DFT results

TlF [Cmcm] was studied in rev-vdW-DF2, where its energy relative to the Pbcm structure equals 11.25 meV/atom.